formula  space group  functional  formation energy [eV/atom]
Rb₂TlPO₄  Imm2  GGA-PBEsol  -2.0